DFT results

r2SCAN+D3(BJ) gives 1T-palladium diselenide (space group P-3m1, no. 164) (under 1 GPa) a change in volume of -1.590 %.